infinite-layer CaCuO2; r2SCAN meta-GGA; density 4.83 g/cm^3; energy above the convex hull of competing phases -1 meV per atom; electronic DOS g(E_F) 0.17 per eV per atom
SiBS4 [P1]; r2SCAN+rVV10; total magnetic moment per atom 0.00 Bohr magnetons per atom
La3Lu4YO12 [Pm]; PBEsol, at 300 K with vibrations; PBEsol volume at 300 K including vibrational effects 14.24 Å³ per atom
SrCaCo2N2 [Pmmm]; r2SCAN meta-GGA; total magnetic moment per atom 0.00 Bohr magnetons per atom